Calculations on Hf on Zn's site near the interface of amorphous Al2O3 on amorphous InGaZn4O7 (2.3 Å into the amorphous InGaZn4O7 from interface 1) with HISS (remark: one site in one model; shallow levels aren't counted) yield a stable charge state q for any E_F in the a-InGaZn4O7 gap of 2 e. Calculations on oxygen vacancy with incorporated fluorine near the interface between amorphous HfO2 and the amorphous InGaZn4O7 beneath it (1.8 Å into the amorphous InGaZn4O7 from interface 1) with HSE06 (remark: one site in one model; shallow levels aren't counted) yield a stable charge state q for any E_F in the a-InGaZn4O7 gap of 1 e.